Calculated properties

According to SevenNet-l3i5 (machine-learned potential), tetragonal K$_2$NiO$_2$ (I4/mmm, #139) (-2.4% biaxial strain in the (001) plane) (remark: without LO-TO splitting) has a highest phonon wavenumber at q = 0 (without LO–TO splitting) of 834 cm^-1.

At the GGA-PBE level, In2Ga3As5 (R3m) (+1% biaxial strain in the (0001) plane) shows an a-axis length of 4.235 Å, a c-axis length of 51.19 Å, a crystallographic density D$_x$ of 5.096 g/cc, an average nearest-neighbor distance ⟨d$_{NN}$⟩ of 2.542 Å, a min. In–1NN distance of 2.630 Å and a largest In–ligand distance in the first coordination shell of 2.676 Å.

At the HSE level, orthorhombic BaHfO$_6$SrTi (Pmmm, #47) (remark: doubtful: it includes the strain energy of another functional's geometry) shows a configurational energy (P42/mmc ordering taken as zero) of -1.939 meV per atom.

At the GGA-PBEsol level, orthorhombic AlAs$_2$Ga$_3$N$_2$ (Cmm2, #35) shows a ΔE$_f$ of -0.26 eV/atom.